Calculated properties

According to AM05, rhombohedral ordered Cd0.75Hg0.25Se in R-3m (remark: doubtful) has a DOS near EF (about ±0.2 eV) of 0.410 states/eV per atom.
At the DFT-PBEsol level, tetragonal NiAgSi4 in P4/mmm (-2% biaxial strain in the (001) plane) shows a DOS near EF (about ±0.2 eV) of 0.386 states/eV per atom, an energy relative to the unstrained structure of 4.258 meV per atom and a mean in-plane normal stress in the tension-positive convention of -1.831 GPa.
At the DFT-PBEsol level, Ti4C3N in Pm-3m (on the lattice of Hf4C3N) shows a DOS near EF (about ±0.2 eV) of 0.286 states/eV per atom.
At the DFT-PBE level, orthorhombic BaPb in Cmcm shows a DOS near EF (about ±0.2 eV) of 0.423 states/eV per atom and a mean Fermi velocity ⟨vF⟩ of 3.799 10⁵ m/s.
At the DFT (LDA) level, MoSiC2 in P63mc (-1% biaxial strain in the (0001) plane) shows a DOS near EF (about ±0.2 eV) of 0.378 states/eV per atom.
At the DFT (r2SCAN) level, ScZn2Te3H in P-6m2 (on the lattice of ScZn2Te3F) shows a DOS near EF (about ±0.2 eV) of 0.095 states/eV per atom.
According to PW91, tetragonal PbTi2SnSe6 in P4/mmm (remark: doubtful) has a DOS near EF (about ±0.2 eV) of 0.472 states/eV per atom.
At the RPBE level, orthorhombic AlCu3 in Pmm2 (on the lattice of NiCu3) shows a DOS near EF (about ±0.2 eV) of 0.291 states/eV per atom.
According to PW91, rhombohedral Hf4WSi5 in R-3m (at 12 GPa) has a DOS near EF (about ±0.2 eV) of 0.310 states/eV per atom.
According to DFT (r2SCAN), cubic MgAgZn2 in Fm-3m (at 12 GPa) has a DOS near EF (about ±0.2 eV) of 0.184 states/eV per atom and a mean Fermi velocity ⟨vF⟩ of 14.03 10⁵ m/s.
According to DFT-PBE, monoclinic Ti2NbVN4 in C2/m (-0.8% biaxial strain in the (100) plane) has a DOS near EF (about ±0.2 eV) of 0.470 states/eV per atom.
According to DFT (r2SCAN), cubic NbCo in Pm-3m has a DOS near EF (about ±0.2 eV) of 0.395 states/eV per atom, a mean Fermi velocity ⟨vF⟩ of 5.343 10⁵ m/s, a spin polarization near EF of 28.22 % and a largest atomic spin magnetic moment of 1.700 μ_B.
At the SCAN level, layered perovskite Sr2MoO4 (+2.25% shear strain between [001] and [100]) shows a DOS near EF (about ±0.2 eV) of 0.330 states/eV per atom.
According to DFT-PBEsol, cubic ordered GaSb0.75P0.25 in P-43m (remark: doubtful) has a DOS near EF (about ±0.2 eV) of 0.037 states/eV per atom.
At the RPBE level, tetragonal V3Fe3Ga2C2 in P-4m2 shows a DOS near EF (about ±0.2 eV) of 0.862 states/eV per atom, a spin polarization near EF of -29.60 % and a largest atomic spin magnetic moment of 1.882 μ_B.
At the DFT-PBE level, TaNbCo6 in P4/mmm (+2.4% biaxial strain in the (100) plane) shows a DOS near EF (about ±0.2 eV) of 1.124 states/eV per atom, an energy relative to the unstrained structure of 15.08 meV per atom and a mean in-plane normal stress in the tension-positive convention of 8.064 GPa.
According to DFT-PBEsol, AuInSn in P3m1 has a DOS near EF (about ±0.2 eV) of 0.430 states/eV per atom and a mean Fermi velocity ⟨vF⟩ of 10.81 10⁵ m/s.
At the DFT (r2SCAN) level, TaW4CN4 in P-6m2 (+3% biaxial strain in the (0001) plane, other dimensions held) (remark: doubtful: the k-mesh, or the interpolation on it, may be too coarse) shows a DOS near EF (about ±0.2 eV) of 0.411 states/eV per atom.
According to RPBE, a freestanding sheet of TaWS3Se (-2% uniaxial strain in its plane, at right angles to a shortest lattice vector) has a DOS near EF (about ±0.2 eV) of 0.500 states/eV per atom.
At the DFT-PBE level, TaNbW2C4 in P2/m (-1% biaxial strain in the (100) plane) shows a DOS near EF (about ±0.2 eV) of 0.399 states/eV per atom, an energy relative to the unstrained structure of 3.912 meV per atom and a mean in-plane normal stress in the tension-positive convention of -5.796 GPa.
According to DFT-PBE, trigonal ordered In0.5Ga0.5P0.5Sb0.5 in P3m1 (-0.8% biaxial strain in the (0001) plane) has a DOS near EF (about ±0.2 eV) of 0.182 states/eV per atom, a mean Fermi velocity ⟨vF⟩ of 3.463 10⁵ m/s, an energy relative to the unstrained structure of 1.180 meV per atom and a mean in-plane normal stress in the tension-positive convention of -0.749 GPa.
At the DFT (r2SCAN) level, rhombohedral HfVCN in R3m shows a DOS near EF (about ±0.2 eV) of 0.424 states/eV per atom and a mean Fermi velocity ⟨vF⟩ of 4.188 10⁵ m/s.
According to PBE+D3, orthorhombic InBAsSb in Pmm2 has a DOS near EF (about ±0.2 eV) of 0.418 states/eV per atom and a mean Fermi velocity ⟨vF⟩ of 6.533 10⁵ m/s.
At the DFT-PBEsol level, hexagonal Ti2InC in P63/mmc (+0.75% uniaxial strain along [11-20]) shows a DOS near EF (about ±0.2 eV) of 0.309 states/eV per atom, an energy relative to the unstrained structure of 0.671 meV per atom and an applied uniaxial stress (σ > 0 for tension) of 2.041 GPa.
According to DFT-PBE, orthorhombic HfPtGe2 in Pmn21 (+2% biaxial strain in the (001) plane) has a DOS near EF (about ±0.2 eV) of 0.401 states/eV per atom, an energy relative to the unstrained structure of 6.682 meV per atom and a mean in-plane normal stress in the tension-positive convention of 2.918 GPa.
At the DFT (LDA) level, AuCu2Sn in Amm2 shows a DOS near EF (about ±0.2 eV) of 0.285 states/eV per atom.
According to SCAN, cubic BiPd in Pm-3m has a DOS near EF (about ±0.2 eV) of 0.391 states/eV per atom and a mean Fermi velocity ⟨vF⟩ of 10.51 10⁵ m/s.
According to DFT-PBEsol, tetragonal Sr2SnNbO6 in P4/mmm has a DOS near EF (about ±0.2 eV) of 0.333 states/eV per atom.
According to DFT (r2SCAN), cubic carbon dioxide in Fm-3m has a DOS near EF (about ±0.2 eV) of 0.638 states/eV per atom, a mean Fermi velocity ⟨vF⟩ of 4.080 10⁵ m/s and a total-energy difference E − E_P41212 of 3408 meV per atom.
At the DFT (LDA) level, Ag3CuIn4 in Pmm2 (+1.5% biaxial strain in the (001) plane) shows a DOS near EF (about ±0.2 eV) of 0.359 states/eV per atom.
According to DFT-PBE, a freestanding sheet of TiSnS3Se has a DOS near EF (about ±0.2 eV) of 0.184 states/eV per atom.
At the DFT-PBEsol level, tetragonal HfNiSi2 in P4/mmm shows a DOS near EF (about ±0.2 eV) of 0.464 states/eV per atom.